Cs2Co2O5 (R3m) by r²SCAN+U → net moment 0.00 μB per atom
cubic caesium lead chloride by r²SCAN+rVV10 → density 4.16 g/cm³, energy above competing phases 27 meV/atom, cohesive energy 3.37 eV/atom [observed: density 4.168 g/cm³ (cubic perovskite, 323 K, X-ray)]
tetragonal Na₂ZnSnS₄ by HSEsol → calculated least direct gap 3.13 eV, calculated band gap with spin-orbit coupling 3.13 eV, density 3.08 g/cm³, energy above competing phases 29 meV/atom [observed: band gap 3.1 eV (tetragonal)]
RbV3O6 (C2/m) by r²SCAN+U (remark: the magnetic order is undecided) → largest atomic moment 1.39 μB, magnetisation 0.31 T, lead of parallel spins over the best other order 0.0 meV per magnetic atom
ScNi4Al (F-43m) by DFT (r2SCAN) → energy of formation -0.47 eV per atom
K₂NaInH₆ (Fm-3m, no. 225) by r²SCANh → net moment 0.00 μB per atom
Tl₂GeO₃ (Pnma, no. 62) by DFT (r2SCAN) → volume 18.9 Å³ per atom
RbLuW₂O₈ (C2/c, no. 15) by r²SCANh → energy of formation -2.73 eV per atom
Bi₂ZnTiO₆ (bismuth zinc titanate) (P1, no. 1) by r²SCAN+rVV10 → volume 13.4 Å³ per atom
LaLuSeS₂ (Cmc2₁, no. 36) by r²SCAN+rVV10 → density 6.24 g/cm³, energy above competing phases -10 meV/atom, cohesive energy 5.94 eV/atom
RhPt₄Al₃ (Pbam, no. 55) by DFT (PBE) → volume 14.6 Å³ per atom
PdSnF6 (R-3) by DFT (PBE) → largest atomic moment 1.37 μB, magnetisation 0.00 T, lead of parallel spins over the best other order -14 meV per magnetic atom
LiCa₂P (P6₃/mmc, no. 194) by DFT (r2SCAN) → density 1.87 g/cm³, energy above competing phases 85 meV/atom, cohesive energy 3.10 eV/atom, states at Fermi level 0.10 per eV per atom
Ba2HfReO6 (Fm-3m) by DFT (r2SCAN) → density 8.79 g/cm³, cohesive energy 6.49 eV/atom
NbS₃ (niobium trisulphide) (P2₁/m, no. 11) by r²SCAN+rVV10 → exfoliation energy 25.2 meV/Å²
SbAsTe2I2 (Cm) by hybrid DFT (HSE06) → calculated band gap 1.09 eV